DFT results

[DFT-r2SCAN] orthorhombic Nb₂Al₃Pt₃ (Pmmn), superlattice with 2/2 periodicity: E_form = -0.62 eV per atom
[MACE-MPA-0 (machine-learned potential)] trigonal Ca₆Sn₂O (P3̄m1): E_form = -1.10 eV per atom
[RPA@r2SCAN] tetragonal In₂SeS (P4/mmm), superlattice with 1/1 periodicity: E_form = -0.52 eV per atom
[DFT-HSE06] hexagonal TiZnGa (P6₃/mmc): calculated electronic band gap = 0.00 eV